crystal; system; method; remark; result
interstitial H in the GeO2/Ge(001) interface region; 1.7 Å from interface 1 in a-GeO2, bonded to 1 O for q = +1 and to 1 H for q = -1; TASK; "one site in one model; one charge is only metastable; its rebonding leaves an atom further out short of a bond; the defect moves or rebonds away from this site; its depth differs with its charge; the same calculation in HSE06 missed its lab check"; transition level above valence band of Ge (+1/-1) -0.08 eV
a Ge dangling bond (backed by two Ge and one O) near the interface of Al2O3 on Ge(001); 0.8 Å into the Ge from interface 1, the upper (001) face of Ge against Al2O3; HSE06; "one site in one model; one charge is only metastable; this method failed its lab check on Si and SiC"; transition level above valence band of Ge (+1/0) -0.36 eV
interstitial H near the interface of pseudomorphic Ge on Si(001); 2.7 Å into the Si from interface 1, bonded to 1 Ge + 1 Si at charge +1, bonded to 1 Si at charge -1; HSE06; "one site in one model; a metastable level; its depth differs with its charge; this method missed its lab check"; "transition level above valence band of Ge (+1/0) 0.04 eV; transition level below conduction band of Ge (+1/0) 0.40 eV; transition level above valence band of Si (+1/0) 1.01 eV; transition level below conduction band of Si (+1/0) 0.12 eV"